Simulation summary

crystal & symmetry & case & theory & remark & result \\
\hline
RhPt$_{5}$Pd$_{4}$(110) & P4/mmm & t$_{film}$ = 3.9 Å & DFT-PBEsol & - & work function 5.57 eV \\
SrCuZn$_{3}$ & Cmcm & - & PET-OMat-S (machine-learned potential) & - & bulk modulus 49 GPa \\
MgLaRhSi$_{2}$(100) & I$\bar{4}$m2 & t$_{film}$ = 6.2 Å & PET-OMat-S (machine-learned potential) & - & surface energy 1.30 J/m2 \\
TaWMo$_{2}$N$_{4}$ & C2 & neutral Va$_{\mathrm{Mo}}$ defect (site 2 of 2), 24-atom simulation cell, with respect to the elemental phases & optB88-vdW & doubtful: it includes the strain energy of another functional's geometry & defect formation energy -1.29 eV \\